Formula & Symmetry & System & Method & Remark & Result \\
\hline
barium dititanate & No. 62 & uniaxially strained by -0.8% along [010] & DFT-r2SCAN & - & longest Ba bond length in the first coordination shell 3.082 angstrom; average transverse strain 0.345 % \\
FeRhPd2 & P4/mmm & spins up-up-down & SCAN+rVV10 & - & density of states N(E) averaged over approximately E_F ± 0.4 eV 0.924 states/eV per atom; spin polarisation of the electronic states near the Fermi level 0.19 %; maximum atom-resolved spin moment 3.484 Bohr magnetons \\
Al4BPAs4 & No. 44 & fixed Ga4BPAs4 cell & DFT-r2SCAN & - & mean nearest-neighbour (NN) spacing 2.341 angstrom; avg. NN distance at the Al site (4 neighbors) 2.407 angstrom \\
Mg4Ag3 & No. 139 & - & DFT-r2SCAN & - & E_form -0.2 eV per atom \\
C6H3F3 & No. 15 & at 2 GPa & r2SCAN+D3(BJ)-ATM & - & electron band mass 2.74 mₑ \\
BaSrAg2P2 & P-3m1 & - & B3PW91 & - & calculated lowest direct band-gap energy E_dir 1.347 eV \\
Ag4AlGa3Se8 & C2 & - & SevenNet-l3i5 (machine-learned potential) & - & V/N 26 Å³/atom \\
TaVIr2 & No. 107 & - & DFT (LDA) & doubtful: it includes the strain energy of another functional's geometry & total energy with respect to the P4/mmm configuration with 0% unlike-atom pairs 13.87 meV/atom \\
B2 PdAl & No. 221 & -0.8% isotropic strain within the (001) plane & LAK & - & density of states N(E) averaged over approximately E_F ± 0.2 eV 0.309 states/eV per atom; average Fermi velocity 10.81 10⁵ m/s \\
Zr2Ta2C3 & No. 12 & at 3 GPa & vdW-DF-cx & - & density of states N(E) averaged over approximately E_F ± 0.2 eV 0.289 states/eV per atom \\
Ca3Ga3Si2SbO14 & No. 150 & -1.5% isotropic strain within the (0001) plane & DD-RSH-CAM & - & calculated bandgap energy 7.5 eV \\
MnCoPd2Ni8 & No. 107 & - & DFT-HSE06 & doubtful: it includes the strain energy of another functional's geometry & E_form -0.1 eV per atom \\